Simulation summary

reactant complex of the gas-phase reaction Ti(N(CH3)2)4 + SiH3NHSiH3 → Ti(N(SiH3)2)(N(CH3)2)3 + HN(CH3)2, singlet; second reactant: a molecular model of an imide bridge; surface modeled: silicon nitride by ωB97X-D3(BJ) => H-N distance (bond that the reaction forms) 2.04 Å, H-N Mayer bond order (bond that the reaction forms) 0.05
product complex of the gas-phase protolysis Sn(N(CH<sub>3</sub>)<sub>2</sub>)4 + HCOOH → Sn(N(CH<sub>3</sub>)<sub>2</sub>)3(HCOO) + HN(CH<sub>3</sub>)<sub>2</sub>, singlet by ωB97X-D3(BJ) => H-N distance (bond that the reaction forms) 1.02 Å, H-N Mayer bond order (bond that the reaction forms) 0.94
the transition state of the gas-phase protolysis Mo(N(CH3)2)4 + (CH3)3CNH2 → Mo((CH3)3CNH)(N(CH3)2)3 + HN(CH3)2, singlet path by ωB97X-D3(BJ) => H-N distance (forming bond) 1.17 Å, H-N Mayer bond order (forming bond) 0.61